First-principles data

Q: What does r²SCAN give for Ta₃Fe₂Ru in P4/mmm?
A: The n(Ta 5d) per atom summed over filled states is 4.0, the centroid of the occupied Ta 5d PDOS (EF = 0) is -3.02 eV, the n(Fe 3d) per atom summed over filled states is 6.8, the centroid of the occupied Fe 3d PDOS (EF = 0) is -2.30 eV, the n(Ru 4d) per atom summed over filled states is 7.3 and the centroid of the occupied Ru 4d PDOS (EF = 0) is -3.52 eV.

Task: estimate the r²SCAN result for NpTaO₆ in C2/m.
Answer: n(Np 6d) per atom summed over filled states 1.6, VBM-referenced center of mass of the occupied Np 6d partial DOS -3.31 eV, n(Np 5f) per atom summed over filled states 3.4, VBM-referenced center of mass of the occupied Np 5f partial DOS -2.29 eV, n(Ta 5d) per atom summed over filled states 2.2 and VBM-referenced center of mass of the occupied Ta 5d partial DOS -3.55 eV

Q: What does r²SCAN give for LaIrCuZn in R3m?
A: The n(La 5d) per atom summed over filled states is 2.3, the centroid of the occupied La 5d PDOS (EF = 0) is -2.56 eV, the n(La 4f) per atom summed over filled states is 0.2, the centroid of the occupied La 4f PDOS (EF = 0) is -1.96 eV, the n(Ir 5d) per atom summed over filled states is 8.3 and the centroid of the occupied Ir 5d PDOS (EF = 0) is -2.36 eV.

Q: What does r²SCAN give for Sr₃InAlO₆ in R3̄c?
A: The n(O 2p) per atom summed over filled states is 5.2 and the VBM-referenced center of mass of the occupied O 2p partial DOS is -1.50 eV.

Task: estimate the r²SCAN result for HfZrPt in P4/mmm.
Answer: n(Hf 5d) per atom summed over filled states 3.0, centroid of the occupied Hf 5d PDOS (EF = 0) -2.15 eV, n(Zr 4d) per atom summed over filled states 3.1, centroid of the occupied Zr 4d PDOS (EF = 0) -2.00 eV, n(Pt 5d) per atom summed over filled states 8.9 and centroid of the occupied Pt 5d PDOS (EF = 0) -4.08 eV

Task: estimate the r²SCAN result for SrGa₂ in Imma.
Answer: n(Ga 4s) per atom summed over filled states 1.2, centroid of the occupied Ga 4s PDOS (EF = 0) -6.60 eV, n(Ga 4p) per atom summed over filled states 2.5 and centroid of the occupied Ga 4p PDOS (EF = 0) -2.75 eV

Task: estimate the r2SCAN+rVV10 result for Ba₂S₃ in I4₁md.
Answer: n(Ba 5p) per atom summed over filled states 6.0, VBM-referenced center of mass of the occupied Ba 5p partial DOS -12.18 eV, n(S 3p) per atom summed over filled states 5.0 and VBM-referenced center of mass of the occupied S 3p partial DOS -1.93 eV

Q: What does r²SCAN give for Ca2Pt6GeAs in Pmmn?
A: The n(Pt 5d) per atom summed over filled states is 9.1, the centroid of the occupied Pt 5d PDOS (EF = 0) is -3.28 eV, the n(Ge 4s) per atom summed over filled states is 1.4, the centroid of the occupied Ge 4s PDOS (EF = 0) is -9.72 eV, the n(Ge 4p) per atom summed over filled states is 3.0 and the centroid of the occupied Ge 4p PDOS (EF = 0) is -4.19 eV.

Task: estimate the r2SCAN+rVV10 result for PdTiSe₂ in P2₁/c.
Answer: n(Pd 4d) per atom summed over filled states 9.1, centroid of the occupied Pd 4d PDOS (EF = 0) -3.46 eV, n(Ti 3d) per atom summed over filled states 2.7, centroid of the occupied Ti 3d PDOS (EF = 0) -2.71 eV, n(Se 4p) per atom summed over filled states 4.5 and centroid of the occupied Se 4p PDOS (EF = 0) -3.39 eV

Q: What does r2SCAN+rVV10 give for C11H15N3O5 in P21?
A: The n(C 2p) per atom summed over filled states is 2.7, the VBM-referenced center of mass of the occupied C 2p partial DOS is -4.73 eV, the n(H 1s) per atom summed over filled states is 0.7, the VBM-referenced center of mass of the occupied H 1s partial DOS is -4.69 eV, the n(O 2p) per atom summed over filled states is 4.5 and the VBM-referenced center of mass of the occupied O 2p partial DOS is -3.22 eV.

Q: What does r²SCAN give for Nb₂VMo₈ in P1?
A: The n(Nb 4d) per atom summed over filled states is 4.2, the centroid of the occupied Nb 4d PDOS (EF = 0) is -2.36 eV, the n(V 3d) per atom summed over filled states is 3.8, the centroid of the occupied V 3d PDOS (EF = 0) is -1.60 eV, the n(Mo 4d) per atom summed over filled states is 5.2 and the centroid of the occupied Mo 4d PDOS (EF = 0) is -2.61 eV.

Task: estimate the r²SCAN result for HfIrZn₁₁ in C2/m.
Answer: n(Hf 5d) per atom summed over filled states 3.7, centroid of the occupied Hf 5d PDOS (EF = 0) -2.15 eV, n(Ir 5d) per atom summed over filled states 8.6, centroid of the occupied Ir 5d PDOS (EF = 0) -2.98 eV, n(Zn 3d) per atom summed over filled states 10 and centroid of the occupied Zn 3d PDOS (EF = 0) -7.78 eV

Q: What does r²SCAN give for Y₂HfFe₉ in R3̄m?
A: The n(Y 4d) per atom summed over filled states is 2.4, the centroid of the occupied Y 4d PDOS (EF = 0) is -1.88 eV, the n(Hf 5d) per atom summed over filled states is 3.0, the centroid of the occupied Hf 5d PDOS (EF = 0) is -2.29 eV, the n(Fe 3d) per atom summed over filled states is 6.8 and the centroid of the occupied Fe 3d PDOS (EF = 0) is -2.33 eV.

Q: What does r²SCAN give for Ba₃ZrRuO₇ in I4mm?
A: The n(Ba 5p) per atom summed over filled states is 5.9, the centroid of the occupied Ba 5p PDOS (EF = 0) is -12.43 eV, the n(Zr 4d) per atom summed over filled states is 1.8, the centroid of the occupied Zr 4d PDOS (EF = 0) is -4.60 eV, the n(Ru 4d) per atom summed over filled states is 5.9 and the centroid of the occupied Ru 4d PDOS (EF = 0) is -3.95 eV.

Task: estimate the r²SCAN result for Ba₂Cu₃InGe₄ in P4̄m2.
Answer: n(Ba 5p) per atom summed over filled states 6.0, centroid of the occupied Ba 5p PDOS (EF = 0) -13.23 eV, n(Cu 3d) per atom summed over filled states 9.7, centroid of the occupied Cu 3d PDOS (EF = 0) -3.00 eV, n(In 5s) per atom summed over filled states 1.1 and centroid of the occupied In 5s PDOS (EF = 0) -6.34 eV

Q: What does r²SCAN give for Hf₂ZrFe₄Si₄ in Immm?
A: The n(Si 3p) per atom summed over filled states is 3.1 and the centroid of the occupied Si 3p PDOS (EF = 0) is -3.64 eV.

Task: estimate the r²SCAN result for VCr₄Al in P4/mmm.
Answer: n(V 3d) per atom summed over filled states 3.8, centroid of the occupied V 3d PDOS (EF = 0) -1.53 eV, n(Cr 3d) per atom summed over filled states 5.1, centroid of the occupied Cr 3d PDOS (EF = 0) -1.98 eV, n(Al 3p) per atom summed over filled states 2.4 and centroid of the occupied Al 3p PDOS (EF = 0) -3.26 eV

Q: What does r²SCAN give for Sr₂Ag₇Al₁₂ in P6̄?
A: The n(Ag 4d) per atom summed over filled states is 9.7, the centroid of the occupied Ag 4d PDOS (EF = 0) is -6.14 eV, the n(Al 3p) per atom summed over filled states is 2.4 and the centroid of the occupied Al 3p PDOS (EF = 0) is -3.56 eV.

Task: estimate the r2SCAN+U result for Ba2Cu2RhF12 in P-1.
Answer: n(F 2p) per atom summed over filled states 5.7 and VBM-referenced center of mass of the occupied F 2p partial DOS -3.13 eV

Task: estimate the r2SCAN+rVV10 result for Y₆CoTe₅ in C2/m.
Answer: n(Te 5p) per atom summed over filled states 4.6 and centroid of the occupied Te 5p PDOS (EF = 0) -3.91 eV

Q: What does r2SCAN+rVV10 give for ThS2Br2 in C2/m?
A: The n(Th 6d) per atom summed over filled states is 2.2, the n(Th 5f) per atom summed over filled states is 0.6, the VBM-referenced center of mass of the occupied Th 5f partial DOS is -1.78 eV, the n(S 3p) per atom summed over filled states is 4.2, the VBM-referenced center of mass of the occupied S 3p partial DOS is -2.55 eV and the n(Br 4p) per atom summed over filled states is 5.3.

Task: estimate the r²SCAN result for K₂Rh₂SnO₆ in C2/m.
Answer: n(K 3p) per atom summed over filled states 5.9, VBM-referenced center of mass of the occupied K 3p partial DOS -13.43 eV, n(Rh 4d) per atom summed over filled states 7.3, VBM-referenced center of mass of the occupied Rh 4d partial DOS -1.91 eV, n(Sn 5s) per atom summed over filled states 0.7 and VBM-referenced center of mass of the occupied Sn 5s partial DOS -6.64 eV

Task: estimate the r²SCAN result for Tb₂NiAs₂ in P6₃/mmc.
Answer: n(Tb 5d) per atom summed over filled states 2.1, n(Ni 3d) per atom summed over filled states 9.0, centroid of the occupied Ni 3d PDOS (EF = 0) -1.63 eV, n(As 4s) per atom summed over filled states 1.5, centroid of the occupied As 4s PDOS (EF = 0) -11.15 eV and n(As 4p) per atom summed over filled states 3.9

Q: What does r²SCAN give for Ba2RhAgIn6 in P-3m1?
A: The n(Ba 5p) per atom summed over filled states is 5.9, the centroid of the occupied Ba 5p PDOS (EF = 0) is -13.78 eV, the n(Rh 4d) per atom summed over filled states is 8.5, the centroid of the occupied Rh 4d PDOS (EF = 0) is -2.27 eV, the n(Ag 4d) per atom summed over filled states is 9.7 and the centroid of the occupied Ag 4d PDOS (EF = 0) is -5.12 eV.

Task: estimate the r2SCAN+U result for K₂Co₂PdO₆ in C2/m.
Answer: n(K 3p) per atom summed over filled states 5.9, VBM-referenced center of mass of the occupied K 3p partial DOS -12.87 eV, n(Co 3d) per atom summed over filled states 7.2, VBM-referenced center of mass of the occupied Co 3d partial DOS -1.91 eV, n(Pd 4d) per atom summed over filled states 7.9 and VBM-referenced center of mass of the occupied Pd 4d partial DOS -3.62 eV

Task: estimate the r2SCAN+rVV10 result for PbSn₂Br₆ in R3̄m.
Answer: n(Pb 6s) per atom summed over filled states 2.0, VBM-referenced center of mass of the occupied Pb 6s partial DOS -6.87 eV, n(Pb 6p) per atom summed over filled states 1.4, n(Sn 5s) per atom summed over filled states 2.0, VBM-referenced center of mass of the occupied Sn 5s partial DOS -4.92 eV and n(Sn 5p) per atom summed over filled states 1.4

Task: estimate the r²SCAN result for TiTaNb₃ in C2/m.
Answer: n(Ti 3d) per atom summed over filled states 2.7, centroid of the occupied Ti 3d PDOS (EF = 0) -1.25 eV, n(Ta 5d) per atom summed over filled states 4.0, centroid of the occupied Ta 5d PDOS (EF = 0) -1.70 eV, n(Nb 4d) per atom summed over filled states 4.4 and centroid of the occupied Nb 4d PDOS (EF = 0) -1.63 eV

Q: What does r²SCAN give for Y₂Pd₂Ga in Immm?
A: The n(Y 4d) per atom summed over filled states is 1.9, the centroid of the occupied Y 4d PDOS (EF = 0) is -2.37 eV, the n(Pd 4d) per atom summed over filled states is 9.2, the centroid of the occupied Pd 4d PDOS (EF = 0) is -3.63 eV, the n(Ga 4s) per atom summed over filled states is 1.2 and the centroid of the occupied Ga 4s PDOS (EF = 0) is -6.68 eV.

Q: What does r2SCAN+rVV10 give for C7H8O2S2 in P21/c?
A: The n(S 3p) per atom summed over filled states is 2.9 and the VBM-referenced center of mass of the occupied S 3p partial DOS is -3.88 eV.

Task: estimate the r²SCAN result for Y₂Ti₂O₇ in P2₁.
Answer: n(Y 4d) per atom summed over filled states 1.1, VBM-referenced center of mass of the occupied Y 4d partial DOS -2.56 eV, n(Ti 3d) per atom summed over filled states 2.0, VBM-referenced center of mass of the occupied Ti 3d partial DOS -2.87 eV, n(O 2p) per atom summed over filled states 4.9 and VBM-referenced center of mass of the occupied O 2p partial DOS -1.97 eV

Task: estimate the r²SCAN result for Zr₄AlGe in I422.
Answer: n(Ge 4p) per atom summed over filled states 3.1 and centroid of the occupied Ge 4p PDOS (EF = 0) -2.70 eV

Q: What does r²SCAN give for LiNp₅S₈ in P1?
A: The n(Np 6d) per atom summed over filled states is 2.0, the n(Np 5f) per atom summed over filled states is 4.2, the VBM-referenced center of mass of the occupied Np 5f partial DOS is -0.55 eV, the n(S 3p) per atom summed over filled states is 4.5 and the VBM-referenced center of mass of the occupied S 3p partial DOS is -3.36 eV.